Simulation summary

molybdenum adatom on ruthenium (10-10) / transition-state theory on r²SCAN+rVV10 with PBEsol's prefactor (remark: this method missed its lab check on barriers; the slab's magnetism may be an artefact) / rate per path of hopping in the second easiest direction (25 °C): 3.6e-09 s⁻¹ / rate per path of hopping in the second easiest direction (100 °C): 5.1e-05 s⁻¹ / rate per path of hopping in the second easiest direction (250 °C): 2.7 s⁻¹ / rate per path of hopping in the second easiest direction (400 °C): 1100 s⁻¹
reaction MoCp(CO)2(NO)* + O* → Mo(cyclo[CCHCHCHCH])(CO)2(NO)* + OH* on Mo(111) / harmonic transition-state theory on r²SCAN+rVV10//rev-vdW-DF2 (remark: the same calculation in rev-vdW-DF2 missed its lab check on barriers; further bonds break past the saddle) / log10 of the forward rate constant in s⁻¹ (200 °C, per site at unit coverages): 0.9 / log10 of the forward rate constant in s⁻¹ (300 °C, per site at unit coverages): 3.0 / log10 of the forward rate constant in s⁻¹ (400 °C, per site at unit coverages): 4.5 / log10 of the backward rate constant in s⁻¹ (300 °C, per site at unit coverages): 12.9
amorphous HfO2 with 6.7 OH/nm², reaction [C6H5S]* + Hf(NMe2)4 → NMe2* + [C6H5S]Hf(NMe2)3 (Hf(NMe2)4 = tetrakis(dimethylamido)hafnium) at a full inhibitor layer of benzenethiol (bound by PhSH + OH* → C6H5S* + H2O; 4.2 per nm²), less one molecule per cell,, 1.19 nm² cell / ωB97M-V//r²SCAN+rVV10 (remark: not checked against measurements; one patch of a glass that a learned potential made; the separated products may be too high) / reaction energy (from the separated reactants to the separated products): -0.03 eV
gas-phase reaction Ta(NEtMe)5 + H2S → Ta(NEtMe)4(SH) + HNEtMe / transition-state theory on ωB97M-V//PBE0-D3(BJ) (remark: not checked against measurements; the barrier from the reactants' complex may be much higher) / log10 of the rate per molecule in s⁻¹ under 100 Pa of the co-reactant (200 °C): -1.7 / log10 of the rate per molecule in s⁻¹ under 100 Pa of the co-reactant (300 °C): -1.1 / log10 of the rate per molecule in s⁻¹ under 100 Pa of the co-reactant (400 °C): -0.7
aqueous cleavage of the Si-O bond of Si(OH)3-OH by HF with acetic acid, 3 further explicit waters, etchant at 1 mol/L, its parts already together, associative path / LC-ωPBE-D3(BJ)/SMD//B3LYP-D4 (remark: this method missed its lab check) / Gibbs energy barrier at 25 °C (largest rise from the reactants or any minimum reached first): 51.2 kJ/mol / log10 of the Eyring rate per bond in s⁻¹ (25 °C, 1 mol/L of preassociated etchant): 3.8
HF adsorbed at 1.0 nm⁻² on hydroxylated bixbyite Y2O3(111) bearing 3.1 bridge-bonded OH per nm², 1.94 nm² cell / RPBE//r²SCAN+rVV10 / shift of the vacuum level from the unmodified surface (against the potential deep in the slab): -0.06 eV
a free-standing (11-20) film of 3 cation layers cut from wurtzite (P63mc) GaN, bare / one-shot HSE06 on r²SCAN+rVV10 orbitals and geometries (remark: not checked against measurements; the k-mesh can miss a band edge) / ionisation energy (mean of both faces): 6.39 eV / electron affinity (mean of both faces): 3.93 eV / calculated band gap (counting any surface states): 2.46 eV
cubic scandium sesquioxide (Ia-3), Na_i, in the lowest form on its migration path / GGA-PBEsol (remark: not checked against measurements) / lowest principal value of the elastic dipole (positive if it expands the crystal) (charge +1, Fermi level at the valence band top): 8.3 eV / middle principal value of the elastic dipole (positive if it expands the crystal) (charge +1, Fermi level at the valence band top): 8.3 eV / highest principal value of the elastic dipole (positive if it expands the crystal) (charge +1, Fermi level at the valence band top): 8.6 eV
K2SrIn7 (Cmcm), r2SCAN structure, axes a < b < c / HSE06 + Boltzmann transport with a constant mean free path (remark: not checked against measurements) / transverse orbital magnetoresistance Δρ/ρ (averaged over three axes, with field times mean free path at 100 T nm): 3.8 % / transverse orbital magnetoresistance Δρ/ρ (averaged over three axes, with field times mean free path at 1000 T nm): 53 % / longitudinal orbital magnetoresistance Δρ/ρ (averaged over three axes, with field times mean free path at 100 T nm): 1.7 % / longitudinal orbital magnetoresistance Δρ/ρ (averaged over three axes, with field times mean free path at 1000 T nm): 16 %
silicon (100)-(2×1) with a single hydrogen on each dimer atom, etch step (*Si)2Si(OH)2 + H2O(g) → (*Si)Si(OH)3 + *SiH (H2O breaking the Si-Si back bond; once the site has reacted with 1 H2O), 1.18 nm² cell / rev-vdW-DF2//r²SCAN+rVV10 (remark: not checked against measurements) / adsorption energy before reaction (negative if bound): -0.46 eV / reaction energy (from the separated reactants to the product): -0.77 eV
the aqueous oxidation of the Si-Si bond of SiH2(OH)-SiH(SiH3)2 (a cluster model of silicon) by peracetic acid, 3 further explicit waters, etchant at 1 mol/L, multistep oxidation / ωB97M-V/C-PCM//B3LYP-D4 (remark: this method missed its lab check) / Gibbs energy of the reactant complex relative to the separated reactants (25 °C): 31.0 kJ/mol / Gibbs energy of the first intermediate relative to the separated reactants (adduct, 25 °C): 78.1 kJ/mol / Gibbs energy of the second intermediate relative to the separated reactants (adduct, 25 °C): 40.7 kJ/mol / Gibbs energy of the third transition state relative to the separated reactants (Si-O forms, Si-Si breaks, O-O breaks and 2 H transfers, 25 °C): 89.3 kJ/mol / Gibbs energy of the product complex relative to the separated reactants (25 °C): -493.5 kJ/mol
the aqueous cleavage of the W-O bond of WO2(OH)-OWO2OH (a cluster model of WO3) by F⁻, 3 further explicit waters, etchant at 1 mol/L, a path on which the metal first binds the new group / r²SCAN-D4/SMD//B3LYP-D4 (remark: this method missed its lab check; includes the metal's uptake of water; the metal may hold too few waters; forms with a further bridge, which can be much lower, were left out) / Gibbs energy of the product complex relative to the separated reactants (25 °C): -54.8 kJ/mol
pristine Cu(111), Br atom (bonded to Al, and to 2 Cu of the surface) of intact adsorbed AlBr3, coverage 1.14 per nm² / r²SCAN ΔSCF on r²SCAN+rVV10 geometries (remark: not checked against measurements) / core-level Br 3d5/2 binding-energy shift (relative to Br bonded to Al in gaseous AlBr3, after adding the adsorbate-free surface's work function): -2.59 eV / initial-state part of the Br 3d5/2 shift (relative to Br bonded to Al in gaseous AlBr3, after adding the adsorbate-free surface's work function): 0.35 eV / final-state (screening) part of the Br 3d5/2 shift (relative to Br bonded to Al in gaseous AlBr3, after adding the adsorbate-free surface's work function): -2.94 eV
gas-phase ion-pair formation e⁻ + AlMe3(CO) → AlMe3⁻ + CO⁺ + e⁻ / B2GP-PLYP-D3(BJ)//ωB97X-D3(BJ) (remark: not checked against measurements) / thermochemical threshold energy at 0 K: 14.43 eV
gaseous SnF(NH2)2, name: diamidofluorotin / PBE0-D3(BJ)//ωB97X-D3(BJ) (remark: not checked against measurements) / vertical ionization energy: 8.36 eV / adiabatic ionization energy: 7.60 eV / vertical electron affinity: 1.76 eV / adiabatic electron affinity: 2.43 eV / anion vertical detachment energy: 3.05 eV
D022-TiGa3, r2SCAN structure / PBEsol + Boltzmann transport with a constant mean free path (remark: the same calculation in r2SCAN missed its lab check; a component's sign depends on the scattering that is assumed) / ordinary weak-field Hall coefficient at 295 K (negative if electron-like) (field along a): 2.07 ×10⁻¹⁰ m³/C / ordinary weak-field Hall coefficient at 295 K (negative if electron-like) (field along c): 2.41 ×10⁻¹⁰ m³/C / ordinary weak-field Hall coefficient at 295 K (negative if electron-like) (averaged over directions): 2.19 ×10⁻¹⁰ m³/C
gas-phase dissociative electron attachment e⁻ + AuCl(CNMe) → Au(CNMe)⁻ (as loosely held pieces) + Cl, CNMe: methyl isocyanide / PBE0-D3(BJ)//ωB97X-D3(BJ) (remark: not checked against measurements) / thermochemical threshold energy at 0 K: 3.24 eV
non-crystalline In–Ga–Zn oxide with [In]:[Ga]:[Zn] = 2:1:1, O atom (bonded to 3 In at 2.02 to 2.16 Å), defect-free, quenched sample 7 / r²SCAN (remark: such values missed their lab check; a learned potential made the glass; the sign means little, as η is near 1) / quadrupole coupling C_Q of ¹⁷O: -4.35 MHz / field-gradient asymmetry η: 0.98
ruthenium monoaluminide (Pm-3m), in tension along [221], other stresses relaxed / r²SCAN (remark: not checked against measurements; run without spin, though a magnetic state lies lower at the highest stress; approximate; only a few wavevectors were tested) / true stress at the first instability (by a soft phonon): 25.3 GPa / engineering tensile strain at the first instability: 13.7 %
antipolar Pbca ZrO2 co-doped with 3.12% Gd and 3.12% Ga on the cation sublattice and charge-compensated by 1.56% vacancies on the O sublattice, stress-free, one quasi-random Zr30GdGaO63 cell / r²SCAN+rVV10 / effective coordination number of O: 3.4 / mean bond length of O: 2.141 Å
the gas-phase ion-pair formation e⁻ + SiH(vinyl) → Si(vinyl)⁺ + H⁻ + e⁻ / PBE0-D3(BJ)//ωB97X-D3(BJ) (remark: not checked against measurements) / thermochemical threshold energy at 0 K: 9.31 eV
NbAs (I41md), free-standing 0.43 nm diameter [110] nanowire, 4 atoms per repeat, as Nb2As2, 300 K, current along the wire / RPBE on rescaled r²SCAN geometries (remark: not checked against measurements) / ballistic conductance: 1.58 G₀ / ballistic conductance per cross-sectional area: 0.834 ×10¹⁵ S/m² / ratio to the bulk's ballistic conductance per area: 13.8 / ratio to the bulk's conductivity (at the same constant relaxation time): 25.5 / share of the ballistic conductance in the majority spin channel: 63 %
CH3CHNCH3 adsorbed at the Si-terminated (011) face of MnP-structured RhSi, with axes b < a < c / rev-vdW-DF2 (remark: this method missed its lab check) / adsorption energy (negative if bound): -1.58 eV / formation energy (against CH4(g), NH3(g) and H2(g)): 1.88 eV
the aqueous conversion of [Ru(C6H5O2)(H2O)4]²⁺ (octahedral, doublet, ligand bound by 1 phenolic O and 1 phenolic OH, protonated at coordinated phenolic O) to [Ru(C6H6O2)(OH)(H2O)4]²⁺ (octahedral, doublet, ligand bound by 1 phenolic OH, protonated at coordinated phenolic O and phenolic O), balanced by liquid water; ligand, in any protonation state: catecholate / r²SCAN-D4/SMD//B3LYP-D4 with no outer waters (remark: not checked against measurements) / standard Gibbs energy change at 25 °C: 43.2 kJ/mol